Computed values

We ran r2SCAN+rVV10//rev-vdW-DF2 on the conversion of adsorbed CH₃C(C)CCH₂ and adsorbed oxygen into adsorbed CH₃C(C)CCH and adsorbed OH on Ru(0001) (remark: the same calculation in rev-vdW-DF2 missed its lab check) and found that its activation barrier with respect to the separately adsorbed reactants is 1.54 eV. We ran RPBE//rev-vdW-DF2 on the conversion of adsorbed MoCl₂ and adsorbed hydrogen into adsorbed MoCl and adsorbed HCl on Mo(321) (remark: the barrier may be far too high, as the path may not begin at the reactant's lowest pose; probably too high; only an estimate, as no saddle converged; the top lies below the separated reactants or products) and found that its activation barrier with respect to the separately adsorbed reactants is 2.26 eV. We ran RPBE//rev-vdW-DF2 on the step Zn(C₂H₅)(ad) + H(ad) → C₂H₆(ad) + Zn(ad) on the Rh (111) facet (remark: a lower path, on which other bonds change too, may exist) and found that its activation barrier with respect to the separately adsorbed reactants is 1.38 eV. We ran RPBE//rev-vdW-DF2 on the reaction of adsorbed RhCl(CO)₂ with adsorbed H to form adsorbed Rh(CO)₂ and HCl on silicon-terminated RhSi(011) (MnP-type structure with b < a < c) and found that its activation barrier with respect to the separately adsorbed reactants is 0.98 eV. We ran rev-vdW-DF2 on the conversion of adsorbed CH₃CH(C)NCHCNCCH₂ and adsorbed oxygen into adsorbed CH₃CH(C)NCHCNCCH and adsorbed OH on Ni(111) (remark: this method missed its lab check) and found that its activation barrier with respect to the separately adsorbed reactants is 0.93 eV. When the reaction Pt(MeCp)(CH3)3* + H* → Pt(CH3)3* + MeCpH* on Si-terminated PtSi(011) (axes b < a < c) (MeCpH: 1-methylcyclopentadiene) is calculated with optB88-vdW//rev-vdW-DF2 (remark: the same calculation in rev-vdW-DF2 missed its lab check; the saddle is only one stage's, and another may be higher; a much lower path may exist; DFT didn't follow the whole path), the activation barrier with respect to the separately adsorbed reactants is 1.54 eV. We ran RPBE//rev-vdW-DF2 on the reaction WCp2* + H* → W(Cp)* + CpH* on W(110) (remark: the saddle is only one stage's, and another may be higher; DFT didn't follow the whole path) and found that its activation barrier with respect to the separately adsorbed reactants is 1.73 eV. When the surface step CoH(PF₃)₄* + H* → Co(PF₃)₄* + H₂* on the Al/Co-terminated (110) face of CoAl is calculated with r2SCAN+rVV10//rev-vdW-DF2 (remark: the same calculation in rev-vdW-DF2 missed its lab check; only an estimate, as no saddle converged; the slab's lower magnetic state isn't used), the activation barrier with respect to the separately adsorbed reactants is 0.74 eV. When the reaction Ti(N(CH3)2)2Cl* + Al(CH3)3Cl* → Ti(N(CH3)2)2(CH3)Cl* + Al(CH3)2Cl* on Al-terminated Al3Ti(110) is calculated with rev-vdW-DF2 (remark: this method missed its lab check), the activation barrier with respect to the separately adsorbed reactants is 1.19 eV. We ran optB88-vdW//rev-vdW-DF2 on the reaction between surface-bound MoO(OH) and one hydrogen adatom that leaves MoO and H₂O adsorbed on the Si-terminated (10-11) face of hexagonal MoSi₂ (remark: the same calculation in rev-vdW-DF2 missed its lab check; the barrier may be far too high, as the path may not begin at the reactant's lowest pose; only an estimate, as no saddle converged) and found that its activation barrier with respect to the separately adsorbed reactants is 2.32 eV. We ran RPBE//rev-vdW-DF2 on the reaction CH2CHCH(CH2)O* + O* → CH2CH(O)CHCH* + OH* on Ir(111) and found that its activation barrier with respect to the separately adsorbed reactants is 1.44 eV. We ran rev-vdW-DF2 on the reaction Ir(C2H5)(CO)3* + H* → Ir(CO)3* + C2H6* on Al/Ir-terminated IrAl(110) (remark: this method missed its lab check) and found that its activation barrier with respect to the separately adsorbed reactants is 1.00 eV. When the surface step HCl* + O* → OH* + Cl* over Al/Ni-terminated NiAl(110) is calculated with rev-vdW-DF2 (remark: this method missed its lab check; a lower minimum lies just before the saddle; the top lies below the separated reactants or products), the activation barrier with respect to the separately adsorbed reactants is -0.09 eV. We ran optB88-vdW//rev-vdW-DF2 on the reaction HI* + O* → OH* + I* on Ni/Si-terminated NiSi(010) (axes b < a < c) (remark: the same calculation in rev-vdW-DF2 missed its lab check; a lower minimum lies just before the saddle) and found that its activation barrier with respect to the separately adsorbed reactants is 0.13 eV. We ran RPBE//rev-vdW-DF2 on cyclo[C(O)CCHCHCHCHCHCH]_ad + O_ad → cyclo[C(O)CCCHCHCHCHCH]_ad + OH_ad on the (111) surface of Cu and found that its activation barrier with respect to the separately adsorbed reactants is 1.16 eV. We ran RPBE//rev-vdW-DF2 on the step WBr₂* + H* → WBr* + HBr* on the Si-terminated (112) facet of the tetragonal phase of WSi₂ (remark: only an estimate, as no saddle converged) and found that its activation barrier with respect to the separately adsorbed reactants is 1.54 eV.